Simulation summary

NaSn3P3 in Pmc21, No. 26
functional: r2SCAN+rVV10
d_NN(Sn–P): 2.51 Å
d_NN(Na–P): 2.95 Å

ScCu2Al2 in I4/mmm, No. 139
functional: DFT-r2SCAN
NN Cu–Cu separation: 2.29 Å
d_NN(Cu–Al): 2.43 Å
d_NN(Sc–Cu): 3.00 Å

InGa5Sn in P4/mmm, No. 123
functional: DFT-r2SCAN
NN Ga–Ga separation: 2.86 Å
d_NN(In–Ga): 2.86 Å
d_NN(Ga–Sn): 2.96 Å

Tm8Rh5C12 in C2/m, No. 12
functional: DFT-r2SCAN
NN C–C separation: 1.29 Å
d_NN(Rh–C): 1.95 Å
d_NN(Tm–C): 2.29 Å

Tl3LaTe2O9 in P63/mmc, No. 194
functional: DFT-r2SCAN
d_NN(Te–O): 1.87 Å
d_NN(La–O): 2.39 Å
d_NN(Tl–O): 2.97 Å

RuAsSe in P21, No. 4
functional: DFT-r2SCAN
d_NN(Ru–As): 2.39 Å
d_NN(Ru–Se): 2.42 Å

Mo2CrSi in P42/mmc, No. 131
functional: DFT-r2SCAN
NN Cr–Cr separation: 2.36 Å
NN Mo–Mo separation: 2.40 Å
d_NN(Mo–Si): 2.65 Å

C14H18Cl2CrN2 in P-1, No. 2
functional: r2SCAN+rVV10
d_NN(H–C): 1.08 Å
d_NN(N–C): 1.35 Å
d_NN(N–Cr): 2.09 Å
d_NN(Cr–Cl): 2.34 Å

ScCoZn3 in P-1, No. 2
functional: DFT-r2SCAN
d_NN(Co–Zn): 2.40 Å
d_NN(Sc–Co): 2.53 Å

NdZn2 in Imma, No. 74
functional: DFT-r2SCAN
NN Zn–Zn separation: 2.60 Å
d_NN(Nd–Zn): 3.10 Å

LaYInAl in P4mm, No. 99
functional: DFT-r2SCAN
d_NN(Y–Al): 3.15 Å
d_NN(Y–In): 3.21 Å
d_NN(La–Al): 3.33 Å

La4CuZn3 in P4/mmm
functional: DFT-r2SCAN
d_NN(La–Cu): 3.18 Å
d_NN(La–Zn): 3.23 Å

La2NiGaO6 in P21/c, No. 14
functional: r2SCAN+U
d_NN(Ni–O): 1.90 Å
d_NN(Ga–O): 1.92 Å
d_NN(La–O): 2.40 Å

Ba8P5At in I-4, No. 82
functional: r2SCAN+rVV10
d_NN(Ba–P): 3.16 Å
d_NN(Ba–At): 3.53 Å

Cs2U3OsO12 in R-3m, No. 166
functional: DFT-r2SCAN
d_NN(Os–O): 1.94 Å
d_NN(U–O): 2.07 Å
d_NN(Cs–O): 3.36 Å

fcc Sc
functional: DFT-r2SCAN
NN Sc–Sc separation: 3.30 Å